DFT results

According to RPBE, the (1 1 0) surface plane of IrCoAl2 (space group Fm-3m, no. 225) (16.5 Å thick film) has a calculated band gap of 0.00 eV.
At the GGA-PBE level, a (110)-cut slab of TiNbRu2 (thickness ≈ 9 Å, Pt substituted for the outermost Ru) shows a calculated band gap of 0.00 eV.
At the HSE06@PBE level, an atomically thin sheet of SnZnTe2 (space group R3m, no. 160) (thickness of 2 layers) shows a calculated band gap of 0.94 eV.
At the revPBE+D3(BJ) level, an atomically thin sheet of AgCuI2 (space group P2_1/m, no. 11) (thickness of 2 layers) shows a calculated band gap of 1.56 eV.